Calculated properties

Within r2SCAN+D3(BJ), a two-dimensional (2D) nanosheet of Hf2ZrTiSe8 (P2/m) (1-layer slab) is found to have a cleaving energy of 0.36 J m⁻².
Within vdW-DF-C09, ZrSn3O8 (Immm) (remark: doubtful: it includes the strain energy of another functional's geometry) is found to have an E_f of -2.16 eV atom⁻¹.
A neutral Ga self-interstitial in Ba2Pd6GaAs (R-3m) (30-atom host supercell, chemical potentials taken from the elemental phases) was studied in DFT-r2SCAN, where its ΔEf equals 0.65 eV.
Within DFT-r2SCAN, the (10-11) surface plane of V2S3 (R-3c) (film 7.0 angstroms in thickness) is found to have a largest on-site spin moment of 2.130 μB.